First-principles data

Within GGA-PBEsol, SnGeSi4O12 (C222) is found to have a mean electron mass of 0.79 electron masses.

A nanosheet of GaInSe₂ (R3m) (1L) was studied in optB88-vdW, where its mean electron mass equals 0.16 electron masses.

Within DFT-LDA, a sheet of MoTeSe is found to have a mean electron mass of 0.58 electron masses.

Within vdW-DF-cx, AlBr₄Tl (C2/m) is found to have a mean electron mass of 0.79 electron masses.

Br₂Pb (Pnma) was studied in DFT-LDA, where its mean electron mass equals 0.37 electron masses.

AlGaS₃ (R3c) was studied in r2SCAN+D4, where its mean electron mass equals 0.50 electron masses.

Hg3Zn2Te5 (Imm2) was studied in r²SCAN (remark: doubtful: the gap is so narrow that the bands may be inverted), where its mean electron mass equals 0.03 electron masses.

Within PBE+D3, a nanosheet of CaCdI₄ (P2/m) (3-layer-thick film) is found to have a mean electron mass of 0.46 electron masses.

A nanosheet of GeO₄Sn₃ was studied in DFT-LDA, where its mean electron mass equals 0.83 electron masses.

Within GLLB-SC, MgPb₄SSe₅Sn (Pm) is found to have a mean electron mass of 0.16 electron masses.

Within PBE+D3(BJ), S₇Sb₈Te₅ (Pm) is found to have a mean electron mass of 0.28 electron masses.

Within TPSS, K4Na4Si3GeAs8 (C2) is found to have a mean electron mass of 0.96 electron masses.

A sheet of Zn3PbSi2Cl18 was studied in DFT-LDA, where its mean electron mass equals 1.33 electron masses.

A nanosheet of orthorhombic GeS (3-layer-thick film) was studied in vdW-DF-C09, where its mean electron mass equals 2.13 electron masses.

Within GGA-PBEsol, MgO₄Zn₃ (Cm) is found to have a mean electron mass of 0.20 electron masses.

A nanosheet of ClCrO (Pmmn) (2-layer-thick film) was studied in vdW-DF-C09, where its mean electron mass equals 0.90 electron masses.

A nanosheet of Al₃In₃Se₄Te₂ was studied in r²SCAN, where its mean electron mass equals 0.27 electron masses.

Within DFT-LDA, Al₄As₂PSb (Pm) (remark: doubtful) is found to have a mean electron mass of 0.28 electron masses.

AlGaIn₂S₃Se (Pm) was studied in PBE+D3(BJ), where its mean electron mass equals 0.38 electron masses.

Within GGA-PBEsol, AlB₂GaN₄ (Cm) (remark: doubtful) is found to have a mean electron mass of 0.73 electron masses.

La8O4Se7S (P1) was studied in PBEsol+D3(BJ) (remark: doubtful), where its mean electron mass equals 1.41 electron masses.

Li₃PSe₄ (I4̄2m) was studied in GGA-PBE, where its mean electron mass equals 1.06 electron masses.

CaMgO₈Rh₄ (F4̄3m) was studied in DFT-LDA, where its mean electron mass equals 0.70 electron masses.

AlGa₃La₄O₁₂ (R3̄) was studied in PBE+D3(BJ), where its mean electron mass equals 0.56 electron masses.

Within r²SCAN, Al₂Ga₂N₅Y (Cm) (remark: doubtful) is found to have a mean electron mass of 0.46 electron masses.

GaIn₄P₅ (Imm2) was studied in GGA-PBEsol, where its mean electron mass equals 0.06 electron masses.

Within GGA-PBEsol, LaNbO₇Y₂ (Cmcm) (remark: doubtful) is found to have a mean electron mass of 1.79 electron masses.

CGeMgSe (Pmm2) was studied in PBE+D3 (remark: doubtful: the gap is so narrow that the bands may be inverted), where its mean electron mass equals 0.34 electron masses.

Be₂MgO₅Zn₂ (Cm) was studied in GGA-PBEsol, where its mean electron mass equals 0.35 electron masses.

Within GGA-PBE, GeO₈SnTi₂ (P1̄) is found to have a mean electron mass of 1.08 electron masses.

Within PBE+D3(BJ), HfZrS4 (P2/m) (remark: doubtful) is found to have a mean electron mass of 0.55 electron masses.

Br₂ClCsPb (P4/mmm) was studied in PW91, where its mean electron mass equals 0.23 electron masses.